Computed values

| crystal | space group | case | functional | remark | result |
|---|---|---|---|---|---|
| Al3 Ga1 In2 N12 Sc6 | #2 | - | DFT-r2SCAN | - | volume 11 Å³ per atom |
| Bi1 Ir1 Te1 | #198 | (001) surface plane, t_film = 13.0 Å | DFT-r2SCAN | - | mean distance to the nearest neighbour 2.644 Å; distance between the film's outermost nuclei 11.57 Å; shortest distance between two atoms 2.521 Å |
| Sb2 Sc6 W1 | #157 | neutral Sc vacancy (V_Sc) (11-fold site), 27-atom simulation cell, with respect to the elemental phases | optB88-vdW | doubtful: it includes the strain energy of another functional's geometry | formation energy 2.4 eV |
| In2 Sc1 Zr9 | #123 | Mg substituting for In (Mg_In), 1 in every 8 substituted | DFT-HSE06 | - | density of states within about 0.4 eV of the Fermi level 0.836 states/eV per atom |
| In1 Mg2 Sn1 Sr1 | #107 | (100) surface plane, t_film = 7.0 Å | AM05 | - | density of states within about 0.2 eV of the Fermi level 0.455 states/eV per atom |
| Ni5Au4 | I4/mmm | - | BEEF-vdW | doubtful | density of states within about 0.4 eV of the Fermi level 1.423 states/eV per atom |
| As1 Hf1 P1 Zr1 | #160 | (112̄0) surface plane, t_film = 3.7 Å | DFT-r2SCAN | - | density of states within about 0.2 eV of the Fermi level 0.467 states/eV per atom |
| LuRe2 | P63/mmc | (10-10) surface, 13.8 Å film | DFT-PBEsol | - | calculated band gap 0.0 eV |
| Pd2CuIn | P4/mmm | neutral Cu vacancy, 32-atom cell, from the pure elements | r2SCAN+SOC | - | formation energy 0.8 eV |
| Cu4 Ga2 Y1 | #139 | - | DFT-r2SCAN | doubtful: two programs disagree under PBEsol | extinction coefficient at 589 nm 3.083 |
| O4 Pt1 Ti1 | #109 | P substituting for O (P_O) (next to 2 Pt and 1 Ti), 1 in every 24 substituted | r2SCANh | doubtful | calculated widest gap near the Fermi level 0.848 eV |
| Ni3 Si1 | #221 | Rh substituting for Si (Rh_Si), 1 in every 8 substituted | DFT (LDA) | doubtful: it includes the strain energy of another functional's geometry | substitution energy 3.1 eV |
| Ba3 Ge2 In2 | #71 | (100) surface plane, t_film = 11.2 Å | DFT-PBEsol | - | work function 3.2 eV |
| In2 N2 Sr1 | #194 | (112̄0) surface plane, t_film = 5.2 Å | BEEF-vdW | - | work function 3.6 eV |
| Fe9 Pd2 Pt1 | #164 | (0001) surface plane, t_film = 12.7 Å | MACE-MPA-0 (machine-learned potential) | - | surface energy 1.7 J/m² |
| Cu2 Ge1 Se3 | #36 | (010) surface plane, t_film = 10.1 Å | SevenNet-l3i5 (machine-learned potential) | - | surface energy 0.2 J/m² |
| Be1 Ge1 Na2 Se4 | #82 | Bi substituting for Ge (Bi_Ge), 1 in every 4 substituted | SCAN+rVV10 | doubtful: it includes the strain energy of another functional's geometry | substitution energy 1.5 eV |
| PdZrSb2 | P4/nmm | (100) surface, 4.2 Å film | DFT-r2SCAN | - | surface energy 0.7 J/m² |
| ordered TaW₀.₅Mo₀.₅ | #99 | (110) surface plane, t_film = 4.5 Å | DFT-r2SCAN | - | density of states within about 0.2 eV of the Fermi level 1.239 states/eV per atom |
| Cs2 H4 Ni1 | #139 | - | DFT-PBEsol | - | static dielectric constant 7 |
| B4 Hf3 N4 Sn5 | #8 | - | DFT-PBEsol | - | density of states within about 0.4 eV of the Fermi level 0.314 states/eV per atom |
| Al1 Ge1 Sc1 | #63 | (010) surface plane, t_film = 19.6 Å | r2SCAN+rVV10 | - | density of states within about 0.2 eV of the Fermi level 0.309 states/eV per atom |
| MgIrCoAl | F-43m | (110) surface, 4.2 Å film | PET-OMat-S (machine-learned potential) | - | surface energy 1.5 J/m² |
| B2 P1 Sb1 | #160 | (112̄0) surface plane, t_film = 6.9 Å | PET-OMat-S+D3(BJ) (machine-learned potential) | - | surface energy 1.5 J/m² |
| CoPtGe2 | P21/m | Ru substituting for Co, 1 in 8 | DFT-r2SCAN | - | lattice constant a 5.397 Å; lattice constant b 3.547 Å; lattice constant c 6.163 Å; mean distance from the doped site to its 8 nearest neighbours 2.556 Å; change in volume per atom 1.071 % |
| Mn2Ga2Si | - | (0001) film, about 10 Å thick (on the ordered crystal's own axes), with Al for the outermost Ga | DFT-PBEsol | - | density of states within about 0.2 eV of the Fermi level 0.596 states/eV per atom; spin polarisation near the Fermi level 29.53 %; largest spin moment on one atom 2.779 μB |
| Ga1 Mg14 Sn1 | #187 | neutral Ga on the Mg site (Ga_Mg) (next to 12 Mg), 32-site supercell | SG4 | - | density of states within about 0.4 eV of the Fermi level 0.418 states/eV per atom |
| HfVGe | P4/nmm | (001) surface, 7.2 Å film | DFT (LDA) | - | work function 3.6 eV |
| ordered In₀.₂Al₀.₈N | #82 | (100) surface plane, t_film = 14.2 Å | DFT-r2SCAN | - | surface energy 3.6 J/m² |
| AgC4NH3I | P-1 | neutral I vacancy, 60-atom cell, from the pure elements | r2SCAN+D3(BJ) | - | formation energy 3.1 eV |
| Ba1 Sn2 Te3 | #26 | - | rev-vdW-DF2 | - | calculated widest gap near the Fermi level 0.475 eV; calculated gap between filled and empty levels 0.475 eV |
| body-centered cubic Nb | - | substitutional Pd impurity (Pd_Nb), 1 in every 32 substituted | HSE12s | - | density of states within about 0.4 eV of the Fermi level 1.161 states/eV per atom |